Calculated properties

LiAg5Sc2Bi4 (C2/m) | PET-MAD-S 1.6 (machine-learned potential) | vt (polycrystal): 1.420 km/s | Debye temperature from elastic constants: 168.5 K
intermetallic Y4GaAu3 (Cm, monoclinic) | r2SCAN | vt (polycrystal): 1.833 km/s | Debye temperature from elastic constants: 212.9 K
Ag2Ba8AsP (C2/m, monoclinic) | PET-MAD-S 1.6 (machine-learned potential) | vt (polycrystal): 1.501 km/s | Debye temperature from elastic constants: 134.5 K
intermetallic Ba2Sr2Pd2Au (R3m, rhombohedral) | PET-OMAD-S (machine-learned potential) | vt (polycrystal): 1.427 km/s | Debye temperature from elastic constants: 151.6 K
Lu3La5Si8O28 (P1, triclinic) | SevenNet-0 (machine-learned potential) | vt (polycrystal): 2.849 km/s | Debye temperature from elastic constants: 403.1 K
W2AlInO8 (Cm) | PET-OMat-S (machine-learned potential) (remark: doubtful) | vt (polycrystal): 3.515 km/s | Debye temperature from elastic constants: 516.7 K
Pb6PtNiSrBa (Amm2, orthorhombic) | PET-OMat-S (machine-learned potential) | vt (polycrystal): 1.163 km/s | Debye temperature from elastic constants: 126.2 K
vanadium molybdenum boride V3MoB4 (Pm, monoclinic) | r2SCAN | vt (polycrystal): 6.030 km/s | Debye temperature from elastic constants: 939.7 K
intermetallic Zn2CuAg12 (Immm, orthorhombic) | MACE-MPA-0 (machine-learned potential) | vt (polycrystal): 1.513 km/s | Debye temperature from elastic constants: 196.9 K
Zn3CoTe4O12 (P-1) | r2SCAN | vt (polycrystal): 2.712 km/s | Debye temperature from elastic constants: 390.4 K
calcium copper nickel silicide Ca2CuNiSi4 (Imm2, orthorhombic) | PET-OMat-S (machine-learned potential) | vt (polycrystal): 3.214 km/s | Debye temperature from elastic constants: 407.0 K
Zn6Hg4Cd2Te5Se7 (C2, monoclinic) | MACE-MPA-0 (machine-learned potential) | vt (polycrystal): 1.671 km/s | Debye temperature from elastic constants: 180.6 K
Zn2Cd3Te3Se2 (Cm, monoclinic) | PBEsol | vt (polycrystal): 1.760 km/s | Debye temperature from elastic constants: 191.4 K | direction-averaged hole mass mh (harmonic mean): 0.148 m_e
Ta2Mo2WCrN6 (Cm) | PET-OMat-S (machine-learned potential) | vt (polycrystal): 4.139 km/s | Debye temperature from elastic constants: 633.2 K
intermetallic Co3Ru3Ni2Cu6 (Amm2, orthorhombic) | SevenNet-0 (machine-learned potential) (remark: doubtful: it relaxed to a cell whose proportions differ from the given one's by over 8%) | vt (polycrystal): 1.765 km/s | Debye temperature from elastic constants: 259.3 K
intermetallic Fe12Al3Ga (Imm2, orthorhombic) | PET-OMat-S (machine-learned potential) | vt (polycrystal): 2.632 km/s | Debye temperature from elastic constants: 382.0 K
B4PAsSb2 (R3m, rhombohedral) | PBEsol | vt (polycrystal): 4.414 km/s | Debye temperature from elastic constants: 584.6 K
La8Pt2Se2TeS3 (C2/m) | PET-MAD-S 1.6 (machine-learned potential) | vt (polycrystal): 2.162 km/s | Debye temperature from elastic constants: 236.8 K
intermetallic Zr3NbTa2Au4 (Amm2, orthorhombic) | PET-MAD-S 1.6 (machine-learned potential) | vt (polycrystal): 1.871 km/s | Debye temperature from elastic constants: 234.6 K
VRb2Cl4Br2 (I4/mmm, tetragonal) | PBEsol | vt (polycrystal): 1.356 km/s | Debye temperature from elastic constants: 148.9 K
Pb2NaRbSbAs (Cm, monoclinic) | PET-MAD-S 1.6 (machine-learned potential) | vt (polycrystal): 1.508 km/s | Debye temperature from elastic constants: 153.6 K
intermetallic Ir5RhCo8 (C2, monoclinic) | MACE-MPA-0 (machine-learned potential) | vt (polycrystal): 3.010 km/s | Debye temperature from elastic constants: 428.4 K
intermetallic TiNbRh6In4 (I4/mmm, tetragonal) | MACE-MPA-0 (machine-learned potential) (remark: doubtful: it relaxed to a cell whose proportions differ from the given one's by over 8%) | vt (polycrystal): 1.689 km/s | Debye temperature from elastic constants: 223.2 K
La8P8Se7S (Pm, monoclinic) | PET-OMAD-S+D3(BJ) (machine-learned potential) | vt (polycrystal): 2.069 km/s | Debye temperature from elastic constants: 241.6 K